cleavage of the Si–O bond in the oxynitride cluster model Si(NH2)3–OSiH3 of silicon oxynitride by F⁻ and NH4⁺ in water, 3 further explicit waters, etchant at 1 mol/L, its parts already together, associative path / PBE0-D3(BJ)/SMD//B3LYP-D4 (remark: this method missed its lab check) / Gibbs energy of the third intermediate relative to the separated reactants (adduct, 25 °C): -21.9 kJ/mol / Gibbs energy of the fourth transition state relative to the separated reactants (Si-O breaks, 25 °C): 36.4 kJ/mol / Gibbs energy of the product complex relative to the separated reactants (25 °C): -11.2 kJ/mol
the aqueous cleavage of the Si-O bond of SiF3-OHf(OH)3 (a cluster model of a silicate of Hf) by HF with H3O⁺, 3 further explicit waters, etchant at 1 mol/L, its parts already together, associative path / PBE0-D3(BJ)/SMD//B3LYP-D4 (remark: this method missed its lab check; includes the metal's uptake of water; the metal may hold too few waters; forms with a further bridge, which can be much lower, were left out) / Gibbs energy of the third intermediate relative to the separated reactants (adduct, 25 °C): -53.9 kJ/mol / Gibbs energy of the fourth transition state relative to the separated reactants (Si-O breaks and H transfer, 25 °C): -25.7 kJ/mol / Gibbs energy of the product complex relative to the separated reactants (25 °C): -50.1 kJ/mol
Si–O bond cleavage in SiF3-OZr(OH)3 (zirconium silicate cluster model) by HF2⁻ in aqueous solution, 3 further explicit waters, etchant at 1 mol/L, associative path / ωB97M-V/C-PCM//B3LYP-D4 (remark: this method missed its lab check; includes the metal's uptake of water; the metal may hold too few waters; forms with a further bridge, which can be much lower, were left out) / Gibbs energy of the third intermediate relative to the separated reactants (adduct, 25 °C): -109.0 kJ/mol / Gibbs energy of the fourth transition state relative to the separated reactants (Si-O breaks, 25 °C): -57.8 kJ/mol / Gibbs energy of the product complex relative to the separated reactants (25 °C): -66.7 kJ/mol
acid hydrolysis of the Si–O bond in the SiO2 cluster model Si(OH)2F-OSi(OH)3 by aqueous H3O⁺, 1 further explicit water, etchant at 1 mol/L, associative path / LC-ωPBE-D3(BJ)/SMD//B3LYP-D4 (remark: this method missed its lab check; with so few waters the separated reactants lie too high, so the etchant seems too reactive) / Gibbs energy of the third intermediate relative to the separated reactants (adduct, 25 °C): 88.9 kJ/mol / Gibbs energy of the product complex relative to the separated reactants (25 °C): 53.5 kJ/mol